Simulation summary

Q: What does DFT-HSE06 give for an As atom (bonded to 2 Ga at 2.49 Å and 2 In at 2.62 Å; 9.1 Å into the In0.5Ga0.5As from the interface) in a stack of Al2O3 on In0.5Ga0.5As(110) (remark: one small model of the interface; the alloy is an ordered stand-in)?
A: The ground-state As partial charge from intrinsic atomic orbitals is -0.17 e.

Task: estimate the DFT-HSE06 result for an As atom (bonded to 4 In at 2.63 to 2.64 Å; 8.2 Å into the InAs from the interface) in a stack of Al2O3 on In-terminated InAs(001) (remark: one small model of the interface).
Answer: ground-state As partial charge from intrinsic atomic orbitals -0.26 e

Task: estimate the DFT-HSE06 result for an As atom (bonded to 1 Al at 2.45 Å and 3 Ga at 2.46 Å; 7.8 Å into the Al0.25Ga0.75As from the interface) in a stack of epitaxial Al₀.₂₅Ga₀.₇₅As on GaAs(001) with no misfit strain relaxation (remark: one small model of the interface; the alloy is an ordered stand-in).
Answer: ground-state As partial charge from intrinsic atomic orbitals -0.14 e